Relaxed structures from a DFT study of Mn substituting for Al at the coincidence interface of Al-terminated θ-CuAl2(001) with O-terminated α-quartz SiO2(0001)

They can include metastable forms and reference structures, such as a clean host or a free molecule. Learned potentials proposed many of the starting structures, and made any amorphous part.

A slab (Al59Cu30MnO60Si25, net moment 5.5 μB), relaxed in r2SCAN with the first 33 atoms held:
175
Lattice="6.0007 6.0007 0 -12.0015 6.0007 0 0 0 34.44" pbc="T T F"
Si 0.973 8.276 14.96
Si -8.948 5.575 15.169
Si -3.844 6.82 15.224
Si -0.735 3.488 15.343
Si -7.188 10.127 15.366
O -0.461 8.734 15.455
O -10.153 6.341 15.935
O -2.442 6.659 16.078
O 3.544 3.689 16.25
O -8.274 4.513 16.232
O -5.091 6.608 16.162
O 2.003 7.923 16.155
O 0.512 3.317 16.334
O -2.027 3.926 16.295
Al -1.923 8.589 16.326
O -5.868 10.186 16.315
Al -11.251 5.637 17.222
Cu -9.641 8.009 17.177
Al -3.192 2.905 17.411
Al -2.028 5.475 17.397
Cu 2.129 6.307 17.576
Al 0.736 4.32 17.81
Al -5.433 6.169 17.845
Al 3.356 4.197 17.956
Al -7.807 4.883 18.028
Cu -5.854 8.768 18.124
Cu 0.384 1.928 18.578
Cu -5.693 3.621 18.627
Al 4.371 6.695 18.581
Al -0.073 6.829 18.58
Al -7.758 7.617 18.769
Cu -3.624 4.786 19.001
Al -4.044 9.908 18.999
O -8.607 7.798 6.536
O -3.497 9.717 6.501
O -0.244 0.686 6.577
O -3.267 3.976 6.567
O 1.546 5.704 6.674
O -10.893 6.52 7.418
O -6.264 7.831 7.61
O -2.168 4.128 7.741
O 2.671 5.833 7.822
Si -4.074 9.256 7.904
Si -7.906 7.769 7.986
Si -3.748 4.034 8.111
O -5.751 9.105 8.075
Si -0.334 0.581 8.187
Si 1.142 5.425 8.215
O -3.459 7.808 8.33
O -4.452 5.333 8.737
O -4.34 2.751 8.844
O 0.856 3.968 8.791
O -8.235 6.422 8.816
O 5.201 5.307 8.991
O -8.239 9.002 8.991
O -0.686 1.85 9.098
O 0.291 6.518 9.053
O -3.821 10.298 9.144
Si -3.896 6.706 9.4
Si -0.03 3.115 9.836
Si -7.514 10.153 9.837
Si -8.952 5.439 9.857
Si 0.897 7.783 9.875
O -2.596 6.332 10.291
O -1.212 4.041 10.402
O -5.058 7.265 10.376
O 3.324 4.898 10.69
O -0.261 8.588 10.65
O -7.795 4.748 10.751
O -9.931 6.255 10.875
O 1.95 7.185 10.942
O -6.46 9.519 10.896
O 0.88 2.594 11.072
Si -1.938 5.21 11.224
Si -5.688 8.237 11.476
Si -6.907 3.724 11.588
Si 2.693 5.965 11.696
Si -10.466 7.374 11.903
O -3.104 4.443 12.047
O -0.882 5.973 12.18
O -5.738 4.554 12.347
O -6.724 7.332 12.34
O -4.511 8.784 12.452
O 1.607 5.117 12.573
O 3.806 6.692 12.606
O -1.877 9.013 12.703
O -9.252 7.949 12.83
O 0.415 0.74 12.904
Si -4.312 4.619 13.085
Si 0.268 5.689 13.272
Si -3.317 9.238 13.384
Si -7.78 7.763 13.475
Si -1.005 0.797 13.672
O -4.025 6.044 13.836
O -9.486 4.76 13.883
O 0.761 7.034 13.977
O -7.144 9.104 14.12
O -4.252 3.468 14.193
O -0.401 4.702 14.353
O -1.113 2.177 14.514
O -7.861 6.651 14.663
O 4.766 5.63 14.765
O -3.393 8.397 14.839
Cu -1.89 8.472 18.871
Cu -9.758 6.347 19.185
Cu -1.033 4.269 19.509
Cu -4.099 7.403 19.549
Cu 2.038 7.698 19.579
Cu -7.02 10.346 19.698
Al -2.123 6.318 20.621
Al 0.964 5.423 20.747
Al -0.197 2.283 20.892
Al 2.888 3.485 20.937
Al -5.122 5.416 20.877
Al -6.031 8.326 20.869
Al -0.106 8.387 20.877
Al -3.111 3.509 21.029
Al 3.906 6.282 21.069
Al -7.97 6.359 21.061
Al -2.892 9.222 21.121
Al -4.888 11.161 21.158
Cu -10.087 7.375 21.888
Cu -1.016 4.396 21.989
Cu 1.927 7.396 22.026
Cu -6.995 4.362 22.092
Cu -4.058 7.323 22.105
Cu -7.01 10.304 22.129
Al -1.994 2.323 23.245
Al 1.012 3.388 23.181
Al -3.046 5.342 23.235
Al -0.059 6.389 23.205
Al -0.087 0.415 23.264
Al -4.978 3.43 23.281
Al 2.897 5.268 23.325
Al -8.032 8.27 23.271
Al -4.962 9.384 23.341
Al -9.044 5.328 23.359
Al -6.095 6.399 23.356
Al -1.941 8.282 23.385
Cu -1.017 4.361 24.398
Cu -10.08 7.376 24.428
Cu 1.984 7.351 24.429
Cu -6.986 4.318 24.534
Cu -4.012 7.359 24.514
Cu -7.015 10.351 24.508
Al -0.086 2.319 25.593
Al -3.076 3.428 25.59
Al 2.93 3.352 25.648
Al 1.034 5.293 25.586
Al -1.946 6.391 25.621
Al 4.026 6.411 25.633
Al -4.997 5.327 25.702
Mn -7.984 6.42 25.658
Al -6.091 8.299 25.69
Al -0.036 8.281 25.66
Al -3.051 9.434 25.71
Al -4.959 11.34 25.657
Cu -1.021 4.348 26.846
Cu -10.07 7.386 26.948
Cu 1.995 7.352 26.883
Cu -6.991 4.319 27.015
Cu -4.002 7.371 26.976
Cu -7.028 10.386 26.954
Al -0.14 0.482 27.887
Al -1.985 2.334 27.871
Al -4.865 3.441 27.887
Al 1.005 3.442 27.884
Al -9.118 5.29 27.862
Al -3.041 5.286 27.888
Al 2.864 5.27 27.858
Al 0.018 6.296 27.929
Al -6.154 6.489 27.885
Al -1.83 8.158 27.88
Al -7.98 8.303 27.899
Al -4.965 9.444 27.938

A slab (Al59Cu30MnO60Si25, net moment 5.6 μB), relaxed in r2SCAN with the first 33 atoms held:
175
Lattice="6.0007 6.0007 0 -12.0015 6.0007 0 0 0 34.44" pbc="T T F"
Si 0.973 8.276 14.96
Si -8.948 5.575 15.169
Si -3.844 6.82 15.224
Si -0.735 3.488 15.343
Si -7.188 10.127 15.366
O -0.461 8.734 15.455
O -10.153 6.341 15.935
O -2.442 6.659 16.078
O 3.544 3.689 16.25
O -8.274 4.513 16.232
O -5.091 6.608 16.162
O 2.003 7.923 16.155
O 0.512 3.317 16.334
O -2.027 3.926 16.295
Al -1.923 8.589 16.326
O -5.868 10.186 16.315
Al -11.251 5.637 17.222
Cu -9.641 8.009 17.177
Al -3.192 2.905 17.411
Al -2.028 5.475 17.397
Cu 2.129 6.307 17.576
Al 0.736 4.32 17.81
Al -5.433 6.169 17.845
Al 3.356 4.197 17.956
Al -7.807 4.883 18.028
Cu -5.854 8.768 18.124
Cu 0.384 1.928 18.578
Cu -5.693 3.621 18.627
Al 4.371 6.695 18.581
Al -0.073 6.829 18.58
Al -7.758 7.617 18.769
Cu -3.624 4.786 19.001
Al -4.044 9.908 18.999
O -8.613 7.805 6.537
O -3.503 9.716 6.5
O -0.251 0.681 6.575
O -3.267 3.975 6.568
O 1.543 5.706 6.673
O -10.898 6.513 7.413
O -6.269 7.833 7.604
O -2.167 4.128 7.741
O 2.669 5.835 7.82
Si -4.077 9.255 7.904
Si -7.91 7.771 7.986
Si -3.747 4.032 8.112
O -5.754 9.104 8.078
Si -0.338 0.579 8.186
Si 1.14 5.426 8.214
O -3.461 7.806 8.329
O -4.452 5.332 8.737
O -4.339 2.75 8.844
O 0.855 3.968 8.79
O -8.239 6.423 8.813
O 5.199 5.308 8.994
O -8.24 9.001 8.994
O -0.686 1.85 9.096
O 0.289 6.519 9.052
O -3.821 10.296 9.144
Si -3.896 6.705 9.4
Si -0.03 3.115 9.835
Si -7.514 10.153 9.84
Si -8.952 5.438 9.856
Si 0.897 7.782 9.875
O -2.595 6.332 10.291
O -1.213 4.04 10.402
O -5.058 7.264 10.376
O -7.794 4.748 10.748
O 3.324 4.895 10.694
O -0.26 8.588 10.651
O -9.931 6.253 10.876
O 1.949 7.182 10.941
O -6.458 9.518 10.897
O 0.88 2.592 11.07
Si -1.938 5.21 11.223
Si -5.687 8.236 11.477
Si -6.907 3.725 11.588
Si 2.693 5.964 11.698
Si -10.466 7.373 11.902
O -3.105 4.443 12.046
O -0.883 5.972 12.18
O -5.739 4.554 12.347
O -6.724 7.331 12.34
O -4.511 8.783 12.453
O 1.606 5.116 12.574
O 3.805 6.693 12.607
O -1.877 9.014 12.702
O -9.253 7.948 12.829
O 0.415 0.74 12.904
Si -4.312 4.619 13.085
Si 0.267 5.69 13.272
Si -3.317 9.238 13.384
Si -7.781 7.763 13.474
Si -1.005 0.797 13.673
O -4.026 6.045 13.836
O -9.486 4.76 13.882
O 0.761 7.035 13.976
O -7.145 9.104 14.12
O -4.251 3.468 14.193
O -0.402 4.703 14.353
O -1.113 2.177 14.514
O -7.862 6.651 14.663
O 4.766 5.63 14.765
O -3.392 8.397 14.839
Cu -1.884 8.472 18.863
Cu -9.757 6.35 19.197
Cu -1.03 4.242 19.517
Cu -4.082 7.395 19.538
Cu 2.04 7.7 19.581
Cu -7.022 10.349 19.694
Al -2.108 6.302 20.623
Al 0.943 5.43 20.753
Al -6.013 8.329 20.842
Al -0.198 2.257 20.919
Al -5.115 5.404 20.863
Al -0.109 8.392 20.872
Al -3.102 3.496 21.044
Al 2.873 3.502 20.951
Al 3.879 6.271 21.067
Al -7.957 6.366 21.066
Al -2.882 9.228 21.108
Al -4.901 11.162 21.155
Cu -10.083 7.365 21.912
Cu -1.012 4.367 22.008
Cu 1.91 7.394 22.034
Cu -6.989 4.364 22.096
Cu -4.035 7.317 22.086
Cu -7.009 10.303 22.12
Al 1.037 3.395 23.206
Al -3.031 5.329 23.238
Al -0.07 6.389 23.214
Al -8.019 8.289 23.24
Al -0.111 0.392 23.307
Al -1.999 2.282 23.291
Al -4.982 3.433 23.291
Al -9.071 5.293 23.319
Al -6.064 6.395 23.31
Al -4.971 9.353 23.323
Al 2.927 5.294 23.378
Al -1.952 8.281 23.381
Cu -0.995 4.358 24.415
Cu -10.031 7.353 24.431
Cu -7.022 4.359 24.526
Cu -4.021 7.33 24.501
Cu 1.934 7.38 24.45
Cu -6.997 10.279 24.509
Al -0.085 2.28 25.592
Al -3.043 3.38 25.622
Al 2.94 3.395 25.648
Al 1.048 5.324 25.614
Al -7.984 6.417 25.649
Al -1.949 6.387 25.621
Al -4.955 5.284 25.673
Mn 4.022 6.386 25.657
Al -6.062 8.286 25.704
Al -0.065 8.308 25.681
Al -3.088 9.413 25.688
Al -5.008 11.321 25.66
Cu -0.998 4.347 26.864
Cu -10.023 7.361 26.912
Cu 1.96 7.374 26.945
Cu -7.017 4.337 26.976
Cu -4.025 7.345 26.956
Cu -7.007 10.327 26.987
Al -1.926 2.279 27.848
Al 2.851 5.242 27.832
Al -0.11 0.452 27.867
Al 1.001 3.386 27.909
Al -4.876 3.483 27.89
Al -9.088 5.308 27.913
Al -3.018 5.291 27.9
Al -6.139 6.439 27.896
Al -0.059 6.359 27.926
Al -1.912 8.207 27.887
Al -7.983 8.282 27.934
Al -4.906 9.457 27.92

A slab (Al59Cu30MnO60Si25, net moment 5.5 μB), relaxed in r2SCAN with the first 33 atoms held:
175
Lattice="6.0007 6.0007 0 -12.0015 6.0007 0 0 0 34.44" pbc="T T F"
Si 0.973 8.276 14.96
Si -8.948 5.575 15.169
Si -3.844 6.82 15.224
Si -0.735 3.488 15.343
Si -7.188 10.127 15.366
O -0.461 8.734 15.455
O -10.153 6.341 15.935
O -2.442 6.659 16.078
O 3.544 3.689 16.25
O -8.274 4.513 16.232
O -5.091 6.608 16.162
O 2.003 7.923 16.155
O 0.512 3.317 16.334
O -2.027 3.926 16.295
Al -1.923 8.589 16.326
O -5.868 10.186 16.315
Al -11.251 5.637 17.222
Cu -9.641 8.009 17.177
Al -3.192 2.905 17.411
Al -2.028 5.475 17.397
Cu 2.129 6.307 17.576
Al 0.736 4.32 17.81
Al -5.433 6.169 17.845
Al 3.356 4.197 17.956
Al -7.807 4.883 18.028
Cu -5.854 8.768 18.124
Cu 0.384 1.928 18.578
Cu -5.693 3.621 18.627
Al 4.371 6.695 18.581
Al -0.073 6.829 18.58
Al -7.758 7.617 18.769
Cu -3.624 4.786 19.001
Al -4.044 9.908 18.999
O -8.607 7.799 6.534
O -3.502 9.715 6.5
O -0.243 0.68 6.575
O -3.265 3.969 6.568
O 1.547 5.705 6.674
O -10.892 6.51 7.416
O -6.265 7.832 7.605
O -2.166 4.126 7.74
O 2.671 5.835 7.822
Si -4.074 9.255 7.905
Si -7.907 7.769 7.984
Si -3.745 4.031 8.112
O -5.751 9.103 8.079
Si -0.333 0.577 8.186
Si 1.141 5.426 8.214
O -3.458 7.806 8.33
O -4.45 5.332 8.734
O -4.335 2.75 8.85
O 0.856 3.969 8.791
O -8.235 6.422 8.813
O 5.2 5.306 8.992
O -8.24 9.001 8.989
O -0.682 1.849 9.095
O 0.29 6.52 9.051
O -3.818 10.296 9.145
Si -3.895 6.704 9.399
Si -0.029 3.114 9.835
Si -7.515 10.152 9.837
Si -8.95 5.439 9.857
Si 0.897 7.782 9.877
O -2.595 6.33 10.291
O -1.213 4.038 10.401
O -5.057 7.262 10.376
O -0.262 8.588 10.65
O 3.324 4.895 10.691
O -7.793 4.75 10.751
O -9.93 6.254 10.875
O 1.947 7.18 10.944
O -6.46 9.516 10.895
O 0.881 2.593 11.071
Si -1.936 5.208 11.223
Si -5.686 8.236 11.475
Si -6.906 3.725 11.588
Si 2.694 5.962 11.698
Si -10.464 7.374 11.902
O -3.101 4.442 12.05
O -0.878 5.97 12.177
O -5.735 4.553 12.345
O -6.721 7.331 12.341
O -4.509 8.784 12.45
O 1.611 5.114 12.578
O 3.809 6.692 12.604
O -1.876 9.015 12.703
O -9.25 7.949 12.828
O 0.418 0.741 12.905
Si -4.31 4.619 13.086
Si 0.269 5.689 13.272
Si -3.316 9.238 13.383
Si -7.779 7.762 13.475
Si -1.004 0.797 13.672
O -4.024 6.045 13.836
O -9.486 4.76 13.882
O 0.761 7.035 13.975
O -7.144 9.104 14.12
O -4.252 3.468 14.194
O -0.402 4.703 14.353
O -1.113 2.177 14.513
O -7.862 6.651 14.662
O 4.766 5.63 14.764
O -3.393 8.397 14.838
Cu -1.883 8.473 18.869
Cu -9.752 6.345 19.19
Cu -1.038 4.262 19.505
Cu -4.09 7.403 19.536
Cu 2.039 7.694 19.579
Cu -7.032 10.35 19.701
Al -2.123 6.311 20.62
Al 0.938 5.444 20.753
Al -0.184 2.292 20.91
Al 2.857 3.509 20.93
Al -5.126 5.417 20.861
Al -6.024 8.332 20.851
Al -0.103 8.396 20.881
Al -3.111 3.507 21.023
Al 3.898 6.301 21.081
Al -7.958 6.368 21.068
Al -2.879 9.22 21.113
Al -4.9 11.163 21.149
Cu -10.08 7.382 21.909
Cu -1.027 4.399 21.992
Cu 1.917 7.407 22.03
Cu -6.994 4.369 22.105
Cu -4.044 7.322 22.094
Cu -7.025 10.318 22.123
Al -1.996 2.32 23.247
Al 1.005 3.399 23.226
Al -3.048 5.333 23.234
Al -8.021 8.287 23.24
Al -0.089 0.407 23.273
Al -4.981 3.437 23.289
Al -9.065 5.28 23.319
Al 2.866 5.286 23.346
Al -6.064 6.391 23.33
Al -0.038 6.366 23.269
Al -4.979 9.358 23.325
Al -1.938 8.264 23.385
Cu -1.047 4.323 24.408
Cu -10.042 7.325 24.426
Cu 2 7.391 24.439
Cu -7.012 4.338 24.542
Cu -4.016 7.331 24.515
Cu -7.023 10.322 24.496
Al -0.065 2.305 25.596
Al -3.063 3.404 25.621
Al 2.9 3.372 25.632
Mn 1.05 5.277 25.581
Al -1.925 6.348 25.62
Al 4 6.382 25.642
Al -4.981 11.29 25.647
Al -4.972 5.293 25.707
Al -7.995 6.407 25.655
Al -6.087 8.291 25.683
Al -0.026 8.26 25.664
Al -3.073 9.388 25.712
Cu -1.024 4.3 26.88
Cu -10.045 7.323 26.913
Cu 2.016 7.358 26.922
Cu -7.028 10.344 26.939
Cu -7.01 4.323 26.998
Cu -4.025 7.331 26.973
Al -0.113 0.418 27.885
Al -1.941 2.28 27.893
Al -4.878 3.436 27.9
Al 1.042 3.415 27.857
Al 2.863 5.245 27.859
Al -9.113 5.26 27.908
Al -3.039 5.26 27.906
Al -0.002 6.303 27.85
Al -6.204 6.504 27.883
Al -1.858 8.151 27.87
Al -4.947 9.431 27.915
Al -8.064 8.352 27.957

A slab (Al59Cu30MnO60Si25, net moment 5.6 μB), relaxed in r2SCAN with the first 33 atoms held:
175
Lattice="6.0007 6.0007 0 -12.0015 6.0007 0 0 0 34.44" pbc="T T F"
Si 0.973 8.276 14.96
Si -8.948 5.575 15.169
Si -3.844 6.82 15.224
Si -0.735 3.488 15.343
Si -7.188 10.127 15.366
O -0.461 8.734 15.455
O -10.153 6.341 15.935
O -2.442 6.659 16.078
O 3.544 3.689 16.25
O -8.274 4.513 16.232
O -5.091 6.608 16.162
O 2.003 7.923 16.155
O 0.512 3.317 16.334
O -2.027 3.926 16.295
Al -1.923 8.589 16.326
O -5.868 10.186 16.315
Al -11.251 5.637 17.222
Cu -9.641 8.009 17.177
Al -3.192 2.905 17.411
Al -2.028 5.475 17.397
Cu 2.129 6.307 17.576
Al 0.736 4.32 17.81
Al -5.433 6.169 17.845
Al 3.356 4.197 17.956
Al -7.807 4.883 18.028
Cu -5.854 8.768 18.124
Cu 0.384 1.928 18.578
Cu -5.693 3.621 18.627
Al 4.371 6.695 18.581
Al -0.073 6.829 18.58
Al -7.758 7.617 18.769
Cu -3.624 4.786 19.001
Al -4.044 9.908 18.999
O -8.611 7.804 6.537
O -3.506 9.716 6.5
O -0.249 0.686 6.576
O -3.264 3.974 6.569
O 1.54 5.705 6.675
O -10.896 6.517 7.416
O -6.269 7.83 7.605
O -2.167 4.125 7.745
O 2.667 5.833 7.82
Si -4.077 9.253 7.904
Si -7.91 7.768 7.986
Si -3.747 4.031 8.113
O -5.754 9.1 8.08
Si -0.337 0.579 8.186
Si 1.139 5.423 8.216
O -3.46 7.805 8.328
O -4.452 5.33 8.738
O -4.342 2.748 8.842
O 0.855 3.965 8.791
O -8.239 6.42 8.812
O 5.198 5.304 8.988
O -8.241 8.998 8.995
O -0.687 1.847 9.1
O 0.289 6.516 9.056
O -3.821 10.294 9.146
Si -3.896 6.704 9.4
Si -0.031 3.113 9.837
Si -7.515 10.152 9.838
Si -8.954 5.437 9.857
Si 0.896 7.781 9.876
O -2.596 6.331 10.292
O -1.213 4.04 10.402
O -5.058 7.265 10.375
O 3.325 4.898 10.691
O -0.262 8.588 10.65
O -7.795 4.749 10.75
O -9.933 6.253 10.875
O 1.95 7.184 10.942
O -6.459 9.52 10.897
O 0.879 2.593 11.072
Si -1.938 5.209 11.224
Si -5.687 8.237 11.476
Si -6.907 3.725 11.588
Si 2.694 5.965 11.697
Si -10.466 7.373 11.903
O -3.103 4.443 12.048
O -0.881 5.972 12.179
O -5.737 4.554 12.345
O -6.723 7.332 12.34
O -4.51 8.783 12.452
O 1.609 5.117 12.573
O 3.807 6.693 12.605
O -1.876 9.014 12.704
O -9.252 7.948 12.829
O 0.416 0.74 12.906
Si -4.312 4.619 13.085
Si 0.268 5.689 13.272
Si -3.317 9.238 13.384
Si -7.78 7.762 13.474
Si -1.005 0.797 13.673
O -4.026 6.045 13.836
O -9.486 4.76 13.883
O 0.761 7.034 13.977
O -7.144 9.104 14.12
O -4.252 3.468 14.194
O -0.401 4.702 14.352
O -1.114 2.177 14.515
O -7.861 6.65 14.662
O 4.765 5.63 14.765
O -3.392 8.397 14.839
Cu -1.886 8.474 18.868
Cu -9.756 6.347 19.186
Cu -1.036 4.284 19.518
Cu -4.088 7.4 19.543
Cu 2.042 7.701 19.58
Cu -7.03 10.35 19.693
Al -2.119 6.322 20.638
Al 0.93 5.446 20.777
Al -6.023 8.329 20.849
Al -0.205 2.299 20.896
Al 2.851 3.505 20.916
Al -5.13 5.419 20.863
Al -0.101 8.406 20.872
Al -3.12 3.511 21.045
Al 3.899 6.3 21.067
Al -7.967 6.365 21.054
Al -2.883 9.217 21.121
Al -4.904 11.157 21.14
Cu -10.093 7.373 21.886
Cu -1.035 4.41 22.016
Cu 1.915 7.4 22.033
Cu -6.999 4.373 22.09
Cu -4.04 7.318 22.102
Cu -7.027 10.314 22.109
Al 0.987 3.385 23.192
Al -8.053 8.297 23.222
Al -0.11 0.407 23.252
Al -2.013 2.317 23.257
Al -5.027 3.402 23.338
Al -9.091 5.299 23.301
Al -3.087 5.31 23.264
Al 2.87 5.267 23.31
Al -6.096 6.404 23.308
Al -0.076 6.409 23.261
Al -4.995 9.356 23.324
Al -1.96 8.29 23.422
Cu -1.05 4.335 24.428
Cu -10.083 7.348 24.413
Cu 1.989 7.321 24.444
Cu -7.08 4.4 24.526
Cu -4.075 7.322 24.516
Cu -7.053 10.319 24.485
Al -0.112 2.287 25.594
Al -3.122 3.376 25.619
Al 2.868 3.378 25.616
Al 0.977 5.316 25.621
Al -8.049 6.428 25.647
Al -1.998 6.372 25.647
Al 4.002 6.373 25.638
Mn -0.116 8.27 25.649
Al -5.011 11.293 25.631
Al -5.031 5.266 25.694
Al -6.128 8.291 25.682
Al -3.097 9.383 25.705
Cu -1.065 4.307 26.887
Cu -10.092 7.345 26.894
Cu 1.972 7.308 26.926
Cu -7.069 10.341 26.925
Cu -7.088 4.357 26.996
Cu -4.095 7.324 26.979
Al -4.947 3.415 27.831
Al -0.125 0.395 27.886
Al -1.971 2.246 27.873
Al 0.992 3.409 27.87
Al 2.845 5.233 27.878
Al -9.169 5.292 27.908
Al -3.098 5.253 27.917
Al -0.107 6.362 27.883
Al -6.247 6.486 27.892
Al -1.936 8.181 27.863
Al -8.087 8.337 27.926
Al -4.987 9.441 27.905

A slab (Al59Cu30MnO60Si25, net moment 5.5 μB), relaxed in r2SCAN with the first 33 atoms held:
175
Lattice="6.0007 6.0007 0 -12.0015 6.0007 0 0 0 34.44" pbc="T T F"
Si 0.973 8.276 14.96
Si -8.948 5.575 15.169
Si -3.844 6.82 15.224
Si -0.735 3.488 15.343
Si -7.188 10.127 15.366
O -0.461 8.734 15.455
O -10.153 6.341 15.935
O -2.442 6.659 16.078
O 3.544 3.689 16.25
O -8.274 4.513 16.232
O -5.091 6.608 16.162
O 2.003 7.923 16.155
O 0.512 3.317 16.334
O -2.027 3.926 16.295
Al -1.923 8.589 16.326
O -5.868 10.186 16.315
Al -11.251 5.637 17.222
Cu -9.641 8.009 17.177
Al -3.192 2.905 17.411
Al -2.028 5.475 17.397
Cu 2.129 6.307 17.576
Al 0.736 4.32 17.81
Al -5.433 6.169 17.845
Al 3.356 4.197 17.956
Al -7.807 4.883 18.028
Cu -5.854 8.768 18.124
Cu 0.384 1.928 18.578
Cu -5.693 3.621 18.627
Al 4.371 6.695 18.581
Al -0.073 6.829 18.58
Al -7.758 7.617 18.769
Cu -3.624 4.786 19.001
Al -4.044 9.908 18.999
O -8.614 7.801 6.538
O -3.513 9.716 6.499
O -0.249 0.691 6.577
O -3.261 3.975 6.571
O 1.532 5.703 6.673
O -10.898 6.519 7.416
O -6.271 7.829 7.606
O -2.166 4.123 7.748
O 2.662 5.831 7.816
Si -4.08 9.252 7.905
Si -7.912 7.765 7.987
Si -3.748 4.03 8.113
O -5.756 9.099 8.082
Si -0.339 0.579 8.187
Si 1.135 5.421 8.216
O -3.462 7.804 8.328
O -4.452 5.329 8.738
O -4.346 2.747 8.839
O 0.853 3.963 8.792
O -8.24 6.417 8.814
O 5.195 5.302 8.984
O -8.243 8.995 8.996
O -0.688 1.844 9.104
O 0.286 6.513 9.058
O -3.824 10.291 9.148
Si -3.896 6.703 9.399
Si -0.031 3.111 9.839
Si -7.515 10.15 9.836
Si -8.955 5.434 9.858
Si 0.896 7.78 9.875
O -2.595 6.33 10.29
O -1.212 4.038 10.405
O -5.057 7.263 10.376
O 3.326 4.897 10.69
O -0.26 8.586 10.652
O -7.796 4.746 10.751
O -9.933 6.25 10.877
O 1.952 7.185 10.939
O -6.459 9.518 10.896
O 0.88 2.591 11.074
Si -1.938 5.209 11.224
Si -5.686 8.237 11.475
Si -6.907 3.723 11.589
Si 2.695 5.965 11.695
Si -10.466 7.371 11.904
O -3.104 4.444 12.048
O -0.882 5.973 12.18
O -5.738 4.554 12.346
O -6.722 7.332 12.34
O -4.51 8.784 12.451
O 1.608 5.118 12.571
O 3.807 6.693 12.605
O -1.876 9.013 12.705
O -9.251 7.946 12.83
O 0.416 0.739 12.908
Si -4.312 4.619 13.086
Si 0.268 5.689 13.271
Si -3.317 9.238 13.384
Si -7.779 7.762 13.475
Si -1.005 0.797 13.673
O -4.025 6.045 13.836
O -9.486 4.76 13.882
O 0.761 7.034 13.977
O -7.144 9.104 14.12
O -4.252 3.468 14.194
O -0.401 4.701 14.351
O -1.115 2.177 14.515
O -7.861 6.65 14.663
O 4.764 5.63 14.766
O -3.393 8.397 14.839
Cu -1.886 8.475 18.872
Cu -9.752 6.353 19.19
Cu -1.039 4.262 19.511
Cu -4.089 7.397 19.546
Cu 2.035 7.694 19.585
Cu -7.031 10.344 19.689
Al -2.116 6.313 20.633
Al 0.935 5.438 20.756
Al -0.193 2.283 20.898
Al 2.851 3.502 20.899
Al -5.13 5.412 20.865
Al -6.017 8.336 20.856
Al -0.111 8.388 20.882
Al -3.115 3.503 21.038
Al 3.904 6.296 21.075
Al -7.955 6.36 21.072
Al -2.903 9.229 21.124
Al -4.924 11.163 21.123
Cu -10.083 7.371 21.87
Cu -1.027 4.386 22.005
Cu 1.915 7.393 22.04
Cu -7.004 4.36 22.106
Cu -4.05 7.323 22.102
Cu -7.033 10.307 22.106
Al 1.008 3.373 23.179
Al -3.05 5.324 23.244
Al -0.072 6.378 23.23
Al -8.042 8.287 23.221
Al -0.071 0.37 23.293
Al -1.987 2.292 23.26
Al -4.986 3.422 23.298
Al -9.1 5.291 23.332
Al 2.869 5.266 23.312
Al -6.08 6.394 23.324
Al -5.001 9.378 23.346
Al -1.96 8.271 23.396
Cu -1.017 4.327 24.42
Cu -10.038 7.363 24.405
Cu -7.016 4.345 24.533
Cu -4.039 7.32 24.511
Cu 1.975 7.339 24.452
Cu -7.088 10.29 24.485
Al -0.061 2.253 25.584
Al -3.069 3.387 25.621
Al 2.89 3.359 25.635
Al 1.012 5.285 25.618
Al 4.028 6.349 25.638
Al -8.028 6.399 25.647
Al -1.967 6.369 25.636
Mn -4.994 11.276 25.621
Al -4.973 5.278 25.697
Al -6.091 8.311 25.691
Al -0.064 8.28 25.672
Al -3.101 9.404 25.693
Cu -1.019 4.31 26.872
Cu -10.039 7.344 26.911
Cu 1.987 7.32 26.914
Cu -7.017 4.326 26.988
Cu -4.044 7.325 26.974
Cu -7.074 10.317 26.956
Al -0.086 0.378 27.836
Al -1.922 2.239 27.853
Al -4.889 3.414 27.893
Al 1.006 3.38 27.888
Al -3.056 5.242 27.895
Al 2.838 5.224 27.881
Al -9.119 5.276 27.899
Al -0.078 6.356 27.901
Al -6.197 6.478 27.882
Al -1.932 8.214 27.9
Al -8.046 8.306 27.945
Al -4.949 9.458 27.892
